Q: What does LAK on r2SCAN geometries give for a Zn atom (bonded to 4 O; 2.98 Å from the defect) at an O vacancy (charge 0; the missing O was bonded to 1 In, 1 Ga and 1 Zn; nearest metals In at 1.6 Å, Ga at 1.7 Å, Zn at 2.2 Å, Zn at 3.0 Å and Ga at 3.6 Å) in InGaZnO4 in the amorphous state (remark: such values missed their lab check; a learned potential made the glass)?
A: The quadrupole coupling C_Q of ⁶⁷Zn is 17.2 MHz.